formula & space group & system & method & remark & trap level E$_t$ − E$_v$ (+1/0) [eV] & trap depth E$_c$ − E$_t$ (+1/0) [eV] \\
\hline
SrBiS2F & P4/nmm & Cl on S's site, site 2c at 0.25 0.25 0.81 & r2SCAN+rVV10 with HSE06 band edges & further charges may be stable; By its imaginary polar vibration the perfect crystal would distort at 0 K, and these numbers are for the undistorted form & 1.22 & 0.00 \\